* Ba2MgAl7 (C222): r2SCAN+rVV10 magnetic moment per atom 0.0 μB/atom